DFT results

α-cristobalite SiO2(101) with 4.9 single silanols per nm², reaction In-O-H* + Ti(OMe)4 → In-O-Ti(OMe)3* + MeOH (next cycle's ligand exchange; following O-H* + InMe3 → O-InMe2* + CH4 and then O-InMe2* + H2O → O-InMe(OH)* + CH4 and then O-InMe(OH)* + H2O → O-In(OH)2* + CH4; the grafted In is bonded to one O and one OH of the surface), 1.63 nm² cell; r2SCAN+rVV10 (remark: not checked against measurements; the starting surface has a lower form); reactant adsorption energy (negative if bound) -2.12 eV; E_rxn (non-interacting reactants to non-interacting products) -0.47 eV; E_rxn at the preferred site among those considered (non-interacting reactants to non-interacting products) -0.93 eV; relative energy of the adsorbed product state before desorption (separated reactants = 0) -1.67 eV; ΔE_des (gaseous product) 1.20 eV